Relaxed structures from a DFT study of one impact of a neutral 25 eV Ar atom on α-cristobalite SiO2(101) with 4.9 single silanols per nm², after adding 4.9 HCl per nm²; incident along the normal, aimed at a point 0.1 Å from the highest Si atom, on a line that passes 1.42 Å from Cl 2.3 Å above the top and 0.07 Å from H 0.8 Å above the top

They can include metastable forms, forms that only their symmetry keeps from distorting, and reference structures, such as a clean host or a free molecule. Many lattices were held, and may come from another functional. Learned potentials proposed many of the starting structures, and made any amorphous part.

A slab after an impact (6 Cl, 22 H, 64 O and 32 Si atoms), relaxed in r2SCAN with the first 40 atoms held:
124
Lattice="-2.0524 12.6918 0 -12.8567 0 0 0 0 24.4" pbc="T T F"
H -5.777 2.814 2
H -9.504 5.987 2
H -13.231 9.16 2
H -4.102 12.333 2
H -11.127 0.184 2.474
H -1.997 3.357 2.474
H -5.725 6.53 2.474
H -9.452 9.703 2.474
O -6.996 1.102 3.332
O -10.724 4.275 3.332
O -1.594 7.448 3.332
O -5.321 10.621 3.332
Si -6.268 2.542 3.355
Si -9.995 5.715 3.355
Si -13.722 8.888 3.355
Si -4.593 12.061 3.355
Si -10.603 0.295 3.843
O -3.59 0.518 3.773
Si -1.473 3.467 3.843
O -7.317 3.691 3.773
Si -5.201 6.64 3.843
O -11.045 6.864 3.773
Si -8.928 9.813 3.843
O -1.915 10.037 3.773
O -12.857 2.816 3.898
O -3.727 5.989 3.898
O -7.455 9.162 3.898
O -11.182 12.335 3.898
Si -7.625 0.017 4.345
O -10.474 1.84 4.29
Si -11.352 3.19 4.345
O -1.344 5.013 4.29
Si -2.223 6.363 4.345
O -5.071 8.186 4.29
Si -5.95 9.536 4.345
O -8.799 11.358 4.29
O -5.051 2.577 4.414
O -8.778 5.75 4.414
O -12.506 8.923 4.414
O -3.376 12.096 4.414
Si -3.752 1.724 4.843
O -2.441 2.674 4.877
Si -7.474 4.892 4.858
O -6.17 5.851 4.875
Si -11.196 8.065 4.858
O -9.906 9.038 4.873
Si -2.076 11.236 4.852
O -13.632 12.2 4.878
O -7.603 0.668 5.825
O -5.991 10.165 5.846
O -11.368 3.768 5.857
O -2.158 6.937 5.871
O -3.981 1.164 6.336
O -2.26 10.613 6.333
O -7.631 4.324 6.367
O -11.292 7.463 6.361
Si -8.134 0.43 7.328
O -10.963 11.702 7.346
Si -11.811 3.613 7.396
Si -2.691 6.726 7.388
O -7.195 8.419 7.369
Si -6.478 9.867 7.36
O -3.415 5.283 7.493
O -1.813 0.602 7.741
O -12.559 2.217 7.689
O -3.717 7.915 7.747
Si -3.293 1.258 7.796
O -9.151 1.607 7.766
O -12.822 4.817 7.766
Si -14.483 10.786 7.817
O -5.51 3.766 7.906
Si -6.977 4.45 7.852
Si -10.704 7.677 7.864
O -13.012 10.112 7.91
O -7.545 10.96 7.906
O -9.266 6.973 8.1
O -10.551 9.259 8.167
O -14.309 12.359 8.157
O -6.875 0.462 8.333
O -3.12 2.787 8.316
O -6.832 5.99 8.315
Si -11.511 10.546 8.332
Si -0.368 0.936 8.393
O -10.517 3.758 8.356
Si -4.026 4.122 8.429
Si -7.721 7.333 8.448
O -5.216 9.93 8.365
O -1.492 6.804 8.488
O -4.245 0.429 8.794
Si -9.284 2.82 8.838
Si -3.909 9.101 8.844
Si -7.673 12.28 8.834
O -7.922 3.67 8.899
Si -13.003 5.994 8.856
O -11.744 6.996 8.904
O -2.611 10.07 8.875
O -7.517 7.954 9.944
O -0.505 1.27 9.989
O -9.673 2.339 10.348
O -13.122 5.281 10.337
O -4.216 8.541 10.334
Cl -11.475 11.19 10.251
Cl -4.052 4.73 10.361
O -7.946 11.84 10.388
H -0.95 0.575 10.571
H -7.474 7.291 10.657
H -12.54 2.28 10.76
H -8.882 1.982 10.921
H -10.92 2.764 10.901
H -12.23 3.885 10.908
H -6.109 9.526 10.884
H -8.405 12.558 10.94
H -3.5 8.637 11.005
H -7.021 10.947 11.023
H -13.518 5.802 11.054
O -11.922 2.983 11.212
O -6.276 10.317 11.448
H -5.384 10.859 11.524
Cl -7.261 1.51 11.724
Cl -3.846 11.884 11.726
H -7.355 3.645 11.929
Cl -7.71 4.904 12.141
H -2.635 10.433 12.133
Cl -1.919 9.308 12.372
